Formula & System & Theory & Remark & Result \\
\hline
layered hexagonal (held flat) GaN with Gd on 33.3% of the cation sites & stress-free, one quasi-random Ga32Gd16N48 cell & r²SCAN & not checked against measurements & lattice constant a 3.552 Å; lattice constant c 4.961 Å \\
polar orthorhombic (Pca21) HfO$_2$ with Sc on 12.5% of the cation sites and compensating vacancies on 3.12% of the O sites & film orientation (001), +2% biaxial strain, Hf$_{28}$Sc$_4$O$_{62}$ simulation cell, one quasi-random structure & DFT-LDA & not checked against measurements & lattice constant a 5.257 Å; lattice constant b 5.086 Å; lattice constant c 4.944 Å \\